DFT results

HSE06+D3(BJ) run on ZrS3 (P21/m), +1.5% uniaxial strain along [010] finished: volume = 20 Å³/atom